Computed values

HSE06 run on K3Au3Sb2 (potassium gold antimonide) [R-3m, no. 166] finished: ε_inf = 9.09, refractive index = 3.01, birefringence magnitude = 0.294, below-gap reflectance = 0.252, high-frequency polarizability α_∞ = 41.0 Å³ per formula unit